Calculated properties

We ran DFT-HSE06 on RuRh (space group P-3m1) and found that its N(E) within ~0.2 eV of EF is 0.804 states/eV per atom and its ⟨vF⟩ is 5.767 10⁵ m/s.
We ran DFT-r2SCAN on a neutral Al vacancy (next to 5 Al, 1 Nb, 4 Ni and 4 Ru) in Nb2Ru3Ni3Al4 (space group P1) (36-atom cell) (remark: doubtful: a label or description may not fit the structure that was computed) and found that its average outward relaxation of the first-neighbor shell around the defect is 0.003 Å.
We ran DFT-r2SCAN on a (100)-oriented surface of Na3H2I (space group Immm, No. 71) (8.6 Å film) and found that its ionization potential is 5.07 eV.
We ran DFT-HSE06 on a (110) thin film of CaSnO3 (about 12 Å thick (on the ordered crystal's own axes), with Ba for the outermost Ca) (remark: doubtful: the cells may differ in a second way, such as a distortion that only some of them made, so their differences needn't come from the stated change) and found that its calculated min. direct gap is 3.638 eV.
When the Si(i)^{0} defect in Ge2Si5C5 (space group P3m1, No. 156) (48-atom cell) is calculated with GFN1-xTB (tight binding), the N(E) within ~0.4 eV of EF is 0.127 states/eV per atom.
When the Va(As)^{0} defect (next to 6 Rh and 3 Ti) in TiRhAs (space group P31m, No. 157) (27-atom cell) is calculated with DFT-r2SCAN, the average outward relaxation of the first-neighbor shell around the defect is -0.237 Å and the maximum host-atom displacement is 0.382 Å.
We ran DFT-HSE06 on a (100)-oriented surface of CdHg2Zn2Te5 (space group I-4m2, No. 119) (8.9 Å film) and found that its electron affinity χ is 3.81 eV.
When the (11-20) surface of MgLaPdAg (space group R3m) (4.6 Å film) is calculated with DFT-HSE06, the N(E) within ~0.2 eV of EF is 0.301 states/eV per atom.
When a neutral Ir-on-Si antisite (site 2 of 2) in SrCaIr2Si2 (space group P4mm) (24-atom cell, from the pure elements) is calculated with DFT-HSE06 (remark: doubtful: it includes the strain energy of another functional's geometry), the defect formation energy is 2.88 eV.
We ran r2SCAN+D3(BJ)-ATM on a 2D sheet of ZrSSe (space group Pmn2_1, No. 31) (2 layers) and found that its hole conductivity effective mass (directional harmonic mean) is 0.236 m₀.
We ran v2-sregTM on a (110) thin film of Hf2ZnIn (about 8 Å thick) and found that its calculated band gap is 0.00 eV.
We ran PET-OMat-S (machine-learned potential) on Mg2SeS5 (space group C2/c) and found that its Voigt–Reuss–Hill shear modulus is 21.92 GPa, its VRH Young's modulus is 55.33 GPa, its maximum zone-centre phonon frequency ω_max of the modelled cell is 510.9 cm^-1, its Poisson's ratio from the Hill-averaged bulk and shear moduli is 0.262, its speed of sound (longitudinal, polycrystalline) is 4.920 km/s and its transverse acoustic velocity vT in polycrystalline form is 2.793 km/s.
When Hf4Nb3WC6 (space group P1, No. 1) is calculated with DFT-r2SCAN, the atomic volume is 13.2 Å^3/atom.
When As substituting for Sb in SrBeSbH (space group P3m1) (1 in 9) is calculated with DFT-r2SCAN, the ΔE_sub is -0.37 eV.
We ran DFT-HSE06 on Si substituting for Al (next to 6 Al, 2 Cu and 6 Ni) in CoNi3Cu2Al6 (space group Amm2) (1 in 12) and found that its ΔE_sub is 0.54 eV.
We ran r2SCAN+D3(BJ) on a 2D sheet of TaMoS2Se2 (space group Pmc2_1, No. 26) (2 layers) and found that its avg. NN distance rNN is 2.463 Å, its geometric thickness (center to center of the outermost atoms) is 9.767 Å and its average spacing between neighboring layers is 6.351 Å.
When a (10-10)-oriented surface of CrPdP (space group P-62m, No. 189) (16.4 Å film) is calculated with DFT-PBEsol, the avg. NN distance rNN is 2.391 Å, the distance between the top and bottom atomic planes of the slab is 14.89 Å and the shortest interatomic distance is 2.318 Å.
When a neutral Sc vacancy (site 2 of 2) in Sc2SbS (space group R3m) (28-atom cell, from the pure elements) is calculated with MS1 (remark: doubtful: it includes the strain energy of another functional's geometry), the defect formation energy is 2.17 eV.
When a (110)-oriented surface of CrMn2Ga (space group P4/mmm, No. 123) (4.0 Å film) is calculated with DFT-PBEsol (remark: doubtful), the net spin moment is 0.72 Bohr magnetons per atom.
We ran DFT-PBEsol on a (010) thin film of YPtAg (about 14 Å thick (on the ordered crystal's own axes), with Nd for the outermost Y) (remark: doubtful) and found that its N(E) within ~0.2 eV of EF is 2.338 states/eV per atom and its spin polarisation near the Fermi level is 80.06 %.
When a (10-10)-oriented surface of La3IrNi2Zn3 (space group P-62m, No. 189) (6.2 Å film) is calculated with DFT-HSE06 (remark: doubtful: it includes the strain energy of another functional's geometry), the surface energy σ is 1.08 J/m2.
We ran DFT-HSE06 on a (001)-oriented surface of FeZn2 (space group Cmcm, No. 63) (8.4 Å film) and found that its net spin moment is 0.97 Bohr magnetons per atom.
When the As(In)^{0} defect in InGa2AlAs4 (space group Pmm2, No. 25) (32-atom cell, from the pure elements) is calculated with SevenNet-0+D3(BJ) (machine-learned potential), the defect formation energy is 0.99 eV.
When a neutral Ga-on-P antisite (site 1 of 2) in Ga3Al3N4P2 (space group P3m1) (36-atom cell) is calculated with r2SCAN+D3(BJ)-ATM, the N(E) within ~0.4 eV of EF is 0.078 states/eV per atom.